a-InGaZnO4 (low density, 5.24 g/cc), O atom (bonded to 3 In and 1 Zn; 3.32 Å from the defect) at an O vacancy holding one H (charge +1; as H on metal; the missing O was bonded to 1 In, 1 Ga and 1 Zn; nearest metals Ga at 1.6 Å, Zn at 2.1 Å, In at 2.5 Å, Zn at 3.0 Å and In at 3.6 Å)
functional: LAK on r²SCAN geometries
remark: such values missed their lab check; a learned potential made the glass
¹⁷O quadrupolar coupling constant C_Q: 3.40 MHz